First-principles data

* hexagonal ZnCr₄C₂P [P6̄m2, #187]: DFT (r2SCAN) plasma frequency 1.69 eV, rms Fermi velocity 1.32 ×10⁵ m/s, resistivity times mean free path 27.5 ×10⁻¹⁶ Ω m², lowest plasma frequency 0.64 eV, highest plasma frequency 2.02 eV, resistivity times mean free path along best axis 19.2 ×10⁻¹⁶ Ω m²
* RbH2AsO4 [Fdd2]: DFT (r2SCAN) field gradient Vzz (Rb) 1.83 ×10²¹ V/m², field gradient's asymmetry (Rb) 0.84, quadrupole coupling size (Rb) 5.92 MHz, highest NQR line (Rb) 3.29 MHz, field gradient Vzz (H) 1.95 ×10²¹ V/m², field gradient's asymmetry (H) 0.14
* tetragonal Cu₃PdBa₂Sb₄ [P4̄m2, #115]: DFT (r2SCAN) absorption of a small sphere in water (400 to 700 nm) 17 μm²/μm³, absorption of a small sphere in water (700 to 1350 nm) 10 μm²/μm³
* tetragonal FeCuKSe₂ [I4̄m2, #119]: r2SCAN shifted to the HSE06 gap refractive index at long wavelengths 2.37, electronic permittivity 5.59, refractive index at 589 nm 2.58, birefringence at long wavelengths 0.157, birefringence at 589 nm 0.206, onset of direct absorption at 1 per μm 2.48 eV